First-principles data

Formula & Space group & Case & Functional & Remark & Result \\
\hline
hydroxylated monoclinic ZrO2(-111), with 4.5 bridging OH per nm² & - & bis(ethylcyclopentadienyl)ruthenium adsorbed on a full inhibitor layer of trimethoxy(propyl)silane (bound by Si(nPr)(OMe)3 + H* → SiC5H13O2* + CH4O; 2.3 per nm²), 1.33 nm² cell & transition-state theory on ωB97M-V//r2SCAN+rVV10 & not checked against measurements; with estimated vibrations & activation energy of non-dissociative desorption at 250 °C (Arrhenius) 0.66 eV; 150 °C rate constant for desorption as the intact molecule, as log10(k/s⁻¹) 10.3; 250 °C rate constant for desorption as the intact molecule, as log10(k/s⁻¹) 11.9; 350 °C rate constant for desorption as the intact molecule, as log10(k/s⁻¹) 12.9 \\
Si-doped anatase TiO$_{2}$ (3 Si replacing Ti per 8 f.u.) & - & 1 SQS cell, stress = 0 & DFT-LDA & the same calculation in r2SCAN+rVV10 missed its lab check; these methods wrongly put other TiO2 phases below rutile & ΔE$_{tot}$ w.r.t. the rutile-type phase 22.9 meV per formula unit \\
reaction MoH(NH2)Cp2* → MoHCp2* + NH2* on Mo/N-terminated β-Mo2N(001) & - & - & harmonic transition-state theory on optB88-vdW//rev-vdW-DF2 & the same calculation in rev-vdW-DF2 missed its lab check on barriers & log10 k$_{fwd}$ (s⁻¹) at 200 °C 7.6; log10 k$_{fwd}$ (s⁻¹) at 300 °C 8.6; log10 k$_{fwd}$ (s⁻¹) at 400 °C 9.3; log10 of the reverse rate constant in s⁻¹ at 300 °C, per site at unit coverages 7.7 \\
thermal ALD of Ir on Ir(111) from Ir(acac)(CO)2, then CH3CH2I, then H2 & - & doses: 10 Pa for 2 s then 100 Pa for 10 s then 100 Pa for 10 s, with 5 s purges, acac: acetylacetonate & a mean-field microkinetic model on r2SCAN+rVV10//rev-vdW-DF2 (worse than guessing on published processes) & this model missed its lab check; the model has no sink for the precursor's carbon, so any that stays limits growth & lower bound of the atomic layer deposition temperature window, scanned over 50–400 °C 175 °C \\
α-cristobalite SiO2(101) with 4.9 single silanols per nm² & - & C atom (in C12H33N4Ti; bonded to 2 H, N and C; C-N 1.49 Å, C-C 1.52 Å) of reacted Ti(NEtMe)4 (turned into C12H33N4Ti (with H from the slab, on O)), coverage 0.61 per nm² & r2SCAN+rVV10 & other products may be lower & r(C-H) 1.09 angstrom; vertical distance above the highest heavy atom of the adsorbate-free surface 1.7 angstrom \\
Y-Ta co-doped m-Hf$_{0.5}$Zr$_{0.5}$O$_{2}$ (P21/c), 12.5 cat% Y and 12.5 cat% Ta & - & fully relaxed Hf$_{12}$Zr$_{12}$Y$_{4}$Ta$_{4}$O$_{64}$ supercell, one special quasi-random structure & HSE06 hybrid DFT & not checked against measurements & direction-averaged optical permittivity 4.39 \\
hexagonal La2O3 & P-3m1 & interstitial O, charge 0, on the O site with 6 La at 2.73 Å & r2SCAN meta-GGA & such values missed their lab check & O 1s initial-state CLS (binding-energy scale, perfect-crystal reference) of one atom at a distance of 0.0 Å from the defect centre 2.35 eV; O 1s initial-state CLS (binding-energy scale, perfect-crystal reference) of one atom at a distance of 1.5 Å from the defect centre 2.46 eV; O 1s initial-state CLS (binding-energy scale, perfect-crystal reference) of one atom at a distance of 2.6 Å from the defect centre -0.06 eV; initial-state O 1s core-level binding-energy shift relative to the perfect crystal, averaged over 2 atoms 3.2 Å from the defect center 0.02 eV; initial-state O 1s core-level binding-energy shift relative to the perfect crystal, averaged over 2 atoms 3.3 Å from the defect center 0.03 eV; initial-state O 1s core-level binding-energy shift relative to the perfect crystal, averaged over 2 atoms 3.4 Å from the defect center 0.03 eV \\
gaseous MoCp2Cl⁻ & - & anion of: chlorobis(cyclopentadienyl)molybdenum & ωB97M-V//ωB97X-D3(BJ) & - & multiplicity of the most stable spin state 1 \\
short-circuited TiN(111)/Pca2_1-Hf$_{0.5}$Zr$_{0.5}$O$_{2}$(001)/TiN(111) heterostructure with each electrode terminated by its Ti plane & - & 8 cation layers thick, ordered alloy, rock-salt TiN strained to match the film, abrupt interfaces, single domain, polarization referenced to cubic fluorite, 1/2 extra F per outermost cation at the top interface, polarization pointing away from that interface & PBEsol on r2SCAN+rVV10 geometries & not checked against measurements; the reference film became distorted at an interface; includes any change in the interface's reconstruction & energy change from the stoichiometric interface (relative to F2 at 0 K, uncorrected) -4.39 eV per F added \\
AlH(CH$_{3}$)$_{2}$(ads) → Al(CH$_{3}$)$_{2}$(ads) + H(ads) on Al-terminated θ-phase CuAl$_{2}$(001) & - & - & harmonic transition-state theory on RPBE//rev-vdW-DF2 & - & log10 k$_{fwd}$ (s⁻¹) at 200 °C 7.1; log10 k$_{fwd}$ (s⁻¹) at 300 °C 8.1; log10 k$_{fwd}$ (s⁻¹) at 400 °C 8.8; log10 of the reverse rate constant in s⁻¹ at 300 °C, per site at unit coverages 13.1; log10 of the reactive sticking probability at 300 °C -1.1 \\
slab model of the monoclinic Hf$_{0.5}$Zr$_{0.5}$O$_{2}$ (-111) surface (P21/c, free-standing, 6 cation layers) & - & Hf and Zr in alternate planes, bare, doped with 1 Sr for Hf and 1 O vacancy per 44 Å² cell, dopants in the second cation layer & one-shot HSE06 on r2SCAN+rVV10 orbitals and geometries & not checked against measurements; includes a move of the O vacancy to the surface & doping reaction energy (reactant: rock-salt SrO, by-product: monoclinic HfO$_{2}$) 0.867 eV per Sr \\
cubic ordered Si$_{0.5}$Ge$_{0.5}$ & F-43m & Si PKA, 11.9 eV transferred to an atom coordinated to 4 Ge, single event, 144 atoms per cell, 0 K, initial momentum along [-1 1 0.2], 43° off the direction to a bonded atom, Si lying 3.9 Å downrange at a lateral offset of 0.5 Å & r2SCAN molecular dynamics & - & distance of the primary knock-on atom (PKA) from its initial position at 415.93 fs 4.69 angstrom; distance of the primary knock-on atom (PKA) from its initial position at 619.63 fs 4.82 angstrom \\
hexafluoroacetylacetone (enol) adsorbed on bare W(110) & - & not dissociated, surface concentration 0.88E14 cm-2 & r2SCAN+rVV10 & this method missed its lab check & adsorbate binding energy E$_{b}$ (more negative = stronger binding) -3.76 eV \\
the reactant complex of the gas-phase protolysis TaBr5 + N2H4 → Ta(NH2NH)Br4 + HBr & - & singlet & r2SCAN-D4//ωB97X-D3(BJ) & not checked against measurements & H − H(separated reactants) at 298 K -119.9 kJ mol⁻¹ \\
the second intermediate in the aqueous cleavage of the Si-N bond of Si(NHSiH3)2F-NHSiH3 (a cluster model of silicon nitride) by water (helped by NH3) & - & 3 further explicit waters, etchant at 1 mol/L, associative path; at this point: adduct & ωB97M-V/SMD//B3LYP-D4 & - & WBI(Si–N_leaving) 0.41; IAO atomic charge at the Si centre 1.78 e; IAO atomic charge on the departing N atom -0.94 e; Si-O Wiberg bond order (new bond) 0.70 \\
Ta3N5 & Cmcm & B on N's site, on the 4c site with 4 Ta neighbours at a mean 2.14 Å, with the pure elements as reservoirs & HSE06 hybrid DFT & a lower state may be missing; an unsure finite-size correction; not checked against measurements & defect formation energy at mid-gap -0.36 eV; equilibrium charge state for a mid-gap Fermi level 6 e; E$_{form}$ at the VBM (q = +6) -7.17 eV \\
180° domain wall on the (010) plane of Pca2_1 Hf$_{0.5}$Zr$_{0.5}$O$_{2}$ & - & with the tetragonal pattern reversed and the polar layers in register, which is locally Pbca, cations ordered in planes that alternate along c, at +2% biaxial strain across the polar axis & LDA on r2SCAN+rVV10 geometries & not checked against measurements & DW energy -2.5 mJ/m²; domain-wall propagation barrier for one step of the whole wall, O crossing the cation plane 227.5 mJ/m² \\
β-Si3N4 & P63/m & Al on Si's site next to a vacancy of N, charge +1, spin 1/2, on the N site with 3 Si at a mean 1.73 Å, about Cs symmetry, nucleus: N with 3 Si at 1.69 to 1.76 Å, 1.69 Å from the atom with the most spin & HSE06 hybrid DFT & this charge is never the stable one & ¹⁴N HFC principal value A$_{ii}$ (lowest in magnitude) 14.2 MHz; intermediate-magnitude principal value of the ¹⁴N hyperfine tensor 14.4 MHz; A(¹⁴N) principal value (largest in magnitude) 23.8 MHz; part of the ¹⁴N hyperfine constant a$_{iso}$ due to core-electron spin polarization -2.83 MHz \\
the gas-phase reaction cyclo[C(CH2CH3)(SiH3)CHCHCHCH] → cyclo[C(CHCH3)CHCHCHCH] + SiH4 & - & - & transition-state theory on CCSD(T)//PBE0-D3(BJ) with Lindemann falloff & the same calculation in ωB97M-V missed its lab check on main-group rates & log10 k (s⁻¹) at 300 °C in 100 Pa N$_{2}$ -13.3 \\
the reaction Ti(CH3)(NH2)Cl3* → Ti(CH3)(NH)Cl3* + H* on N/Ti-terminated TiN(100) & - & - & RPBE//rev-vdW-DF2 & this method puts whole depositions too far uphill & energy of reaction with all species adsorbed separately 0.84 eV \\
tetragonal SrAg$_{2}$Ge$_{2}$ & I4/mmm & - & r2SCAN meta-GGA & not checked against measurements & Sharvin conductance per unit area through the (001) plane 0.550 ×10¹⁵ S/m²; Sharvin conductance per unit area through the (100) plane 0.425 ×10¹⁵ S/m²; Sharvin conductance per unit area through the (110) plane 0.429 ×10¹⁵ S/m²; Sharvin conductance per unit area through the (101) plane 0.447 ×10¹⁵ S/m²; Sharvin conductance per unit area through the (111) plane 0.437 ×10¹⁵ S/m²; direction-averaged specific Sharvin conductance 0.472 ×10¹⁵ S/m² \\
an O vacancy with added F near the interface of Al2O3 on Si(001) & - & 0.2 Å into the amorphous Al2O3 from interface 1, the upper (001) face of Si against Al2O3 & HSE06 hybrid DFT & one site in one model & spin-only total magnetic moment of the supercell, charge state -1 0.00 μ_B; d(F–Al), shortest bond of the F atom, q = -1 1.782 angstrom; net atomic charge on the F atom from IAO population analysis, charge state -1 -0.58 e \\
bixbyite In2O3 & Ia-3 & Si on In's site next to interstitial O, charge +2, spin 1/2, on the In site with 6 O at a mean 2.19 Å, about C1 symmetry, nucleus: O with 1 O at 1.32 Å and 1 Si at 1.87 Å, part of the defect and with the most spin & HSE06 hybrid DFT & - & isotropic ¹⁷O hyperfine constant A$_{iso}$ -48.8 MHz; ¹⁷O dipolar hyperfine coupling T (A∥ = a$_{iso}$ + 2T) -94.4 MHz; net spin within the atom's Voronoi cell 0.520 electrons; PAW-sphere s spin population of the atom 0.009 electrons; site-projected net spin of p character (PAW sphere) 0.450 electrons \\
tetragonal (P4mm) KNbO$_{3}$(001) sandwiched between NiO$_{2}$-terminated LaNiO$_{3}$(001) electrodes under short-circuit conditions & - & 17-cation-layer film, KO termination, LaNiO$_{3}$ (cubic perovskite) strained to the film lattice, abrupt monodomain model & PBEsol on r2SCAN+rVV10 geometries & not checked against measurements; sensitive to spin; carriers spilled into the film in r2SCAN+rVV10, so barriers and fields reflect a pinned band edge, not the interface & out-of-plane electric field in the film (negative when opposite to the polarization) -1.9 MV/cm \\
InGaZnO$_{4}$ in a low-density amorphous state at 5.24 g/cm³ & - & O atom (bonded to 2 In and 1 Ga at 1.83 to 2.15 Å), quenched, defect-free, sample ID 1 & LAK on r2SCAN geometries & such values missed their lab check; a learned potential made the glass & nuclear quadrupole coupling constant C_Q of ¹⁷O 4.54 MHz \\
tetragonal molybdenum disilicide (MoSi$_{2}$) & I4/mmm & isolated [110] wire in vacuum, 0.95 nm in diameter,, Mo$_{8}$Si$_{16}$ per period, 24 atoms in total & RPBE on rescaled r2SCAN geometries & partly reconstructed from the ideal cut; functionals differ widely on its moments & g(E$_{F}$), electronic density of states per atom at the Fermi level 0.765 states/(eV atom) \\
amorphous multicomponent oxide with In, Ga and Zn cations in a mole ratio of 2:2:1 & - & O atom (bonded to 1 In, 1 Ga and 1 Zn; 2.09 Å from the defect) at interstitial H (charge -1; as a hydroxyl; nearest metals Ga at 2.7 Å, Zn at 2.7 Å, In at 2.9 Å, In at 2.9 Å and In at 3.1 Å) & LAK on r2SCAN geometries & such values missed their lab check; a learned potential made the glass; metals trap two of the electrons, and in HSE06 such forms are almost never as stable as charge +1 & nuclear quadrupole coupling constant C_Q of ¹⁷O 4.40 MHz \\
the reaction cyclo[C(CH2CH3)CH2CHCHCHCH]* → PhEt* + H* on Mo(321) & - & PhEt: ethylbenzene & optB88-vdW//rev-vdW-DF2 & not checked against measurements & energy of reaction with all species adsorbed separately -0.75 eV \\
Cr adatom on freestanding 1H-MoS$_{2}$ (monolayer) with one Mo atom substituted by Nb & - & adatom binding site, substrate supercell of 81 atoms & r2SCAN+rVV10 & - & highest occupied level relative to vacuum on the atom side -5.23 eV; energy of the lowest unoccupied state referenced to the atom-side vacuum level -3.96 eV \\
gas-phase dissociation TaCl5(NCMe) → TaCl5 + MeCN & - & NCMe: acetonitrile & r2SCAN-D4//ωB97X-D3(BJ) & not checked against measurements & bond strength (BDE, 0 K) 0.85 eV \\
amorphous SiO$_{2}$ capped with amorphous HfO$_{2}$ & - & Hf atom (bonded to 5 O at 1.90 to 2.14 Å; 2.4 Å from the defect's centre; 0.6 Å into the amorphous HfO2 from the interface) at an O vacancy (charge +2; 2.7 Å into the amorphous HfO2 from the interface) in a stack & PBEsol ΔSCF on HSE06 geometries & atoms' shifts narrowly missed their lab check; one small model of the interface; includes a wider rearrangement of the stack; the frozen core made Hf's shifts 21% too large in test molecules & Hf 4f core-level shift relative to the same atom in the defect-free structure 0.65 eV; initial-state component of the Hf 4f CLS vs. the same atom in the defect-free cell 0.59 eV; Hf 4f chemical shift due to final-state effects, relative to the same atom in the defect-free system 0.06 eV \\
elementary step TaI$_{5}$* + AlI$_{2}$* → TaI$_{4}$* + AlI$_{3}$* on Al-terminated Al$_{3}$Ta(110) & - & - & RPBE//rev-vdW-DF2 & this method puts whole depositions too far uphill & energy of reaction with all species adsorbed separately -1.46 eV \\